Computed values

cubic Se in Pm-3m, (001) biaxial strain, ε∥ = +3.6%, ε⊥ = 0 by r2SCAN+D3(BJ) → DOS near EF (about ±0.2 eV) 0.510 states/eV per atom, mean biaxial stress (tension positive) 5.593 GPa
trigonal Hf3Nb3C4 in P3m1, at 12 gigapascals by DFT (PBEsol) → DOS near EF (about ±0.2 eV) 0.523 states/eV per atom
hexagonal IrCuGa6 in P-6m2 by DFT (PBEsol) → DOS near EF (about ±0.2 eV) 0.392 states/eV per atom
In2PSb in R3m by DFT (PBE) (remark: doubtful) → DOS near EF (about ±0.2 eV) 0.058 states/eV per atom